Crystal	Space group	Functional	Computed electronic band gap [eV]
MnVSb2	P-3m1	LAK	0.0